Relaxed structures from a DFT study of the aqueous cleavage of the Si-H bond of Si(SiH3)2(OH)-H (a cluster model of silicon) by OH⁻; 3 further explicit waters

They can include metastable forms and fragments. Learned potentials proposed many of the starting structures.

An intermediate (15 H, 5 O and 3 Si atoms, charge -1, singlet), relaxed in B3LYP-D4 in a continuum of water:
23
pbc="F F F"
O -1.106 0.519 -0.464
Si 0.41 1.054 -0.036
Si 1.276 2.018 -2.006
Si 0.274 2.607 1.733
H 1.249 -2.311 -0.539
O 1.346 -0.179 0.521
O -0.572 -1.697 -2.257
O -0.437 -3.115 1.112
O -2.239 -1.096 1.342
H -1.586 -0.027 0.222
H 0.391 3.107 -2.506
H 1.424 1.01 -3.092
H 2.617 2.61 -1.745
H -0.396 1.999 2.918
H 1.626 3.064 2.156
H -0.507 3.81 1.333
H 1.325 -1.1 0.032
H 0.148 -2.007 -1.644
H -0.917 -0.911 -1.791
H -0.82 -3.927 0.744
H 0.249 -2.822 0.43
H -2.156 -0.75 2.244
H -1.6 -1.857 1.296
